Compound; Space group; Functional; Lowest optical phonon at the zone centre (negative if imaginary) [cm⁻¹]
Sn4NiPd; P21/c; PBEsol; 29.77
BeZn4S3Te2; R3m; PBEsol; 33.05
In3AuSr3Ge2; P-62m; PET-OMAD-S (machine-learned potential); 71.52
BiSn2Au; R3m; PBEsol; 50.72
ZnMg4Se5; I-4m2; PET-OMat-S (machine-learned potential); 46.31
Ga4PdPtSc2; Amm2; PBEsol; 84.69
In3Pd4Mg2; P-3m1; PBEsol; 49.11
Sn4Rh3; R-3m; SevenNet-l3i5 (machine-learned potential); 63.84